DFT results

crystal, space group, system, method, remark, result
Pt4Pb, I4/m, -, PET-MAD-S 1.6 (machine-learned potential), -, GH 28.74 GPa; isotropic Young's modulus in the Voigt–Reuss–Hill (VRH) scheme 81.62 GPa; elastic stiffness c11 205.5 GPa; elastic stiffness c12 152.1 GPa; elastic stiffness c13 153.5 GPa; elastic stiffness c33 202.9 GPa
SrAuSb, P-6m2, +0.8% uniaxial strain parallel to [11-20], GGA-PBEsol, without LO-TO splitting, highest Γ-point phonon frequency 156 cm⁻¹
Ir2RhCo2, Cmcm, -, PBEsol+SOC, -, mean density of states in a window of roughly ±0.4 eV centred on EF 1.366 states/eV per atom; max. atomic spin moment ms 1.004 μB; maximum on-site orbital magnetic moment (absolute value) 0.066 μB
ordered In0.2Al0.8P, I-4m2, -, HSE06 hybrid DFT, -, polycrystalline shear wave velocity 4.019 km s⁻¹; Debye temperature (elastic) 479.1 K
GaAl6N3As4, R3m, -, PET-MAD-S 1.6 (machine-learned potential), -, GH 48.65 GPa; isotropic Young's modulus in the Voigt–Reuss–Hill (VRH) scheme 125.0 GPa; elastic stiffness c11 149.9 GPa; elastic stiffness c12 58.42 GPa; elastic stiffness c13 59.15 GPa; elastic stiffness c33 231.4 GPa
BGa4P4Sb, R3m, -, PET-MAD-S 1.6 (machine-learned potential), -, B0 79 GPa
MgCd2ZnTe4, R3m, -, SevenNet-l3i5+D3(BJ) (machine-learned potential), without LO-TO splitting, highest Γ-point phonon frequency 260 cm⁻¹
LaCo2In2B, P4/mmm, -, r2SCAN meta-GGA, without LO-TO splitting, highest Γ-point phonon frequency 431 cm⁻¹